Calculated properties

Formula	Space group	Case	Functional	d_min(Si–O), q = +6 [Å]	Δr(Si) from the lattice site, q = +6 [Å]	d_min(Si–O), q = +4 [Å]	Δr(Si) from the lattice site, q = +4 [Å]	d_min(Si–O), q = 0 [Å]	Δr(Si) from the lattice site, q = 0 [Å]
ordered Hf0.5Zr0.5O2	Cmmm, No. 65	substitutional Si on the O site, occupying the 4g lattice site, which has 1 hafnium and 2 zirconium nearest neighbours at 2.10 Å on average	DD-RSH-CAM	1.62	1.85	1.67	1.77	1.75	1.04